{"compound": "ordered Ge0.5Si0.5O2 (001) surface", "space_group": "#4", "system": "21.1 Å thick film", "method": "DFT (PBEsol)", "surface formation energy [J/m²]": 1.58}
{"compound": "SrI2 (100) surface", "space_group": "#62", "system": "12.6 Å thick film", "method": "PET-OMAD-S (machine-learned potential)", "surface formation energy [J/m²]": 0.08}
{"compound": "LN-type ZnSnO3 (11-20) surface", "system": "8.0 Å thick film", "method": "DFT-LDA", "remark": "doubtful: it includes the strain energy of another functional's geometry", "surface formation energy [J/m²]": 1.78}
{"compound": "hexagonal Pd2Si (10-10) surface", "system": "5.7 Å thick film", "method": "MACE-MPA-0 (machine-learned potential)", "surface formation energy [J/m²]": 1.40}
{"compound": "Sc2TiSiO7 (010) surface", "space_group": "#8", "system": "13.0 Å thick film", "method": "DFT (PBE)", "remark": "doubtful: it includes the strain energy of another functional's geometry", "surface formation energy [J/m²]": 1.19}
{"compound": "orthorhombic PtSi (010) surface", "system": "3.6 Å thick film", "method": "SevenNet-l3i5 (machine-learned potential)", "surface formation energy [J/m²]": 1.13}
{"compound": "InI (100) surface", "space_group": "#63", "system": "9.5 Å thick film", "method": "DFT-LDA", "remark": "doubtful: it includes the strain energy of another functional's geometry", "surface formation energy [J/m²]": 0.22}
{"compound": "ordered Ta0.5Nb0.5As0.5P0.5 (010) surface", "space_group": "#44", "system": "5.1 Å thick film", "method": "PET-MAD-S 1.6 (machine-learned potential)", "surface formation energy [J/m²]": 2.67}
{"compound": "KAuS", "space_group": "Cmcm", "system": "(100) surface, 15.7 Å film", "method": "PET-OMAD-S (machine-learned potential)", "surface formation energy [J/m²]": 0.17}
{"compound": "bcc Fe (111) surface", "space_group": "#229", "system": "7.2 Å thick film", "method": "PET-OMat-S (machine-learned potential)", "surface formation energy [J/m²]": 2.77, "expt.": "Fe (Im-3m): mean surface energy 2.17 J/m²"}
{"compound": "orthorhombic IrSi (001) surface", "system": "9.4 Å thick film", "method": "DFT (PBE)", "remark": "doubtful: it includes the strain energy of another functional's geometry", "surface formation energy [J/m²]": 2.28}
{"compound": "ZrTiSi2", "space_group": "Pmn21", "system": "(100) surface, 5.6 Å film", "method": "DFT (PBE)", "surface formation energy [J/m²]": 1.81}
{"compound": "ZrWTe8 (100) surface", "space_group": "#89", "system": "19.8 Å thick film", "method": "PET-OMat-S (machine-learned potential)", "surface formation energy [J/m²]": 0.06}
{"compound": "rhombohedral GeSe (11-20) surface", "system": "15.7 Å thick film", "method": "DFT (PBEsol)", "surface formation energy [J/m²]": 0.38}
{"compound": "Cu2Al3 (0001) surface", "space_group": "#164", "system": "5.0 Å thick film", "method": "EAM (force field)", "surface formation energy [J/m²]": 1.00}
{"compound": "PdSb2 (001) surface", "space_group": "#205", "system": "6.5 Å thick film", "method": "SevenNet-l3i5 (machine-learned potential)", "surface formation energy [J/m²]": 0.54}